Calculations on the B₂IrLaRu (100) surface (I-4m2) (3.9 Å thick film) with HSE06 yield a work function of 4.6 eV.
Calculations on the AlCu₂Ta (110) surface (P4mm) (4.0 Å thick film) with HISS yield a work function of 4.4 eV.
With mBEEF, we obtain for the LaMg₈ (110) surface (I4/mmm) (6.8 Å thick film) a work function of 3.5 eV.
With r²SCAN, we obtain for a (11-20) slab of ThSi₂ (thorium disilicide) (P6/mmm) (12.3 Å thick film) a work function of 3.7 eV.